| formula | case | theory | remark | result |
|---|---|---|---|---|
| the reaction NH3* → NH2* + H* on Mo(110) precovered with 2.7 CH2CHCH2 per nm² | 1.12 nm² cell | harmonic transition-state theory on r²SCAN+rVV10//rev-vdW-DF2 | the same calculation in rev-vdW-DF2 missed its lab check on clean surfaces' barriers; the barrier may be too high, as the path starts above the reactants' lowest state; any barrier to entering the layer is left out | base-10 logarithm of the reaction probability per incident gas molecule at 300 °C, if not blocked by the layer -1.8 |
| dissociation of TiCl₄* into TiCl₃* and Cl* on the Si-terminated C54 TiSi₂(111) surface precovered with 17.6 Ti atoms/nm² | in-plane cell area 1.36 nm² | harmonic transition-state theory on optB88-vdW//rev-vdW-DF2 | the same calculation in rev-vdW-DF2 missed its lab check on clean surfaces' barriers; the program warned about an electronic state; may be too fast, as any rise to the separated fragments isn't counted | log10 γ at 300 °C, γ = reaction probability per gas-surface collision 0.0 |
| CH₃OH* → CH₂OH* + H* on Rh(111) already carrying 6.0 × 10¹⁴ CO/cm² | in-plane cell area 1.01 nm² | harmonic transition-state theory on r²SCAN+rVV10//rev-vdW-DF2 | the same calculation in rev-vdW-DF2 missed its lab check on clean surfaces' barriers; any barrier to entering the layer is left out; the slab's lower magnetic state isn't used | base-10 logarithm of the reaction probability per incident gas molecule at 300 °C, if not blocked by the layer 0.0 |
| MoSi₂(112) surface reaction CO₂* → CO* + O* (tetragonal structure, Si-terminated slab, 12.1 at./nm² of preadsorbed O) | in-plane cell area 1.24 nm² | harmonic transition-state theory on optB88-vdW//rev-vdW-DF2 | the same calculation in rev-vdW-DF2 missed its lab check on clean surfaces' barriers; the layer has a lower arrangement that the search missed; the barrier may be too high, as the path starts above the reactants' lowest state; the surface itself rearranges; the layer rearranges into a higher form than its reference, and a lower one may exist; may include a further rebuilding of the surface | base-10 logarithm of the reaction probability per incident gas molecule at 300 °C, if not blocked by the layer -5.8 |
| reaction Al(C2H5)2(Cp)* → Al(C2H5)(Cp)* + C2H5* on Al-terminated θ-CuAl2(001) | - | harmonic transition-state theory on RPBE//rev-vdW-DF2 | - | log10 γ at 300 °C, γ = reaction probability per gas-surface collision -13.3 |
| the reaction AlH3(N(CH3)3)* → AlH2(N(CH3)3)* + H* on Al-terminated RuAl(100) precovered with 22.3 Ru per nm² | 1.07 nm² cell | harmonic transition-state theory on RPBE//rev-vdW-DF2 | the layer is metastable; may be too fast, as any rise to the separated fragments isn't counted | log10 γ at 300 °C, γ = reaction probability per gas-surface collision 0.0 |
| reaction chd* → cyclo[CH2CHCHCHCHCH]* + H* on Ir(111) precovered with 11.6 F per nm² | 1.03 nm² cell, chd: 1,3-cyclohexadiene | harmonic transition-state theory on r²SCAN+rVV10//rev-vdW-DF2 | the same calculation in rev-vdW-DF2 missed its lab check on clean surfaces' barriers; any barrier to entering the layer is left out; may be too fast, as any rise to the separated fragments isn't counted | base-10 logarithm of the reaction probability per incident gas molecule at 300 °C, if not blocked by the layer 0.0 |
| the reaction O2* → 2 O* on Ru(0001) precovered with 1.9 (Cp) per nm² | 1.59 nm² cell | harmonic transition-state theory on rev-vdW-DF2 | this method missed its lab check on clean surfaces' barriers; any barrier to entering the layer is left out; the saddle is mainly another motion than the bond's breaking | base-10 logarithm of the reaction probability per incident gas molecule at 300 °C, if not blocked by the layer 0.0 |
| reaction AlH3(N(CH3)3)* → AlH2(N(CH3)3)* + H* on Al/Sc-terminated Al3Sc(111) precovered with 10.3 Sc per nm² | in-plane cell area 1.16 nm² | harmonic transition-state theory on RPBE//rev-vdW-DF2 | the saddle has no imaginary mode on a rigid slab; may be too fast, as any rise to the separated fragments isn't counted | log10 γ at 300 °C, γ = reaction probability per gas-surface collision 0.0 |
| reaction Ni(iPr-amd)2* → Ni(CH3CH(CH3)NC(CH3)NC(CH3)CH3)(iPr-amd)* + H* on Al/Ni-terminated NiAl(110) precovered with 0.6 iPr-amd per nm² | 1.64 nm² cell, iPr-amd: N,N'-diisopropylacetamidinate | harmonic transition-state theory on RPBE//rev-vdW-DF2 | may be too fast, as any rise to the separated fragments isn't counted | base-10 logarithm of the reaction probability per incident gas molecule at 300 °C, if not blocked by the layer -27.6 |
| elementary step AlH₂I* → AlH₂* + I* at the Al/Ir-terminated (110) surface of IrAl | - | harmonic transition-state theory on optB88-vdW//rev-vdW-DF2 | the same calculation in rev-vdW-DF2 missed its lab check on barriers; the barrier may be far too high, as the path may not begin at the reactant's lowest pose; the saddle is mainly another motion than the bond's breaking | log10 γ at 300 °C, γ = reaction probability per gas-surface collision 0.0 |